First-principles data

| crystal | system | theory | electronic DOS in a window of about ±0.2 eV centered on the Fermi energy [states/eV per atom] | avg. Fermi velocity vF [10⁵ m/s] |
|---|---|---|---|---|
| CsCl-type PdAl | biaxial ε∥ = +0.8%, (001) plane | DFT (r2SCAN) | 0.300 | 10.99 |